PBE predicts that a (100)-oriented TaW surface [#10] (thickness t = 9.4 Å) has a WF of 3.87 eV.

PBE+D3(BJ) gives a sheet of HfTe2 [P-3m1] (3 layers) a WF of 4.75 eV.

PBE predicts that a (10-10)-oriented Pd2In3 surface [#164] (thickness t = 4.0 Å) has a WF of 4.10 eV.

r²SCAN+D3(BJ) gives a (11-20)-oriented PbSiC2 surface [#160] (thickness t = 8.5 Å) a WF of 4.57 eV.

RPBE gives the (001) face of lautite (CuAsS) (thickness t = 10.7 Å) a WF of 4.71 eV.

In the lab, VO2 (P21/c) shows a work function of 4.81 eV. PBEsol gives the (100) surface of rutile VO2 [P42/mnm] (4.6 Å film) a WF of 5.54 eV.

PBEsol predicts that the (10-10) surface of FePd [R-3m] (5.4 Å film) has a WF of 4.59 eV.

optB88-vdW gives a (100) film of IrPtSi2 (about 7 Å thick (on the ordered crystal's own axes)) a WF of 5.12 eV.

optB88-vdW gives a (001)-oriented rock-salt scandium nitride surface [#225] (thickness t = 18.1 Å) a WF of 3.55 eV.

PW91 predicts that the (001) surface of CdSe [Fm-3m] (14.3 Å film) has a WF of 5.18 eV.

r2SCAN gives a (111)-cut slab of silver (around 12 angstroms thick, outermost silver swapped out for aluminum) a WF of 4.25 eV.

rev-vdW-DF2 predicts that a nanosheet of CrSeTe [#156] (3 monolayers) (remark: doubtful) has a WF of 5.21 eV.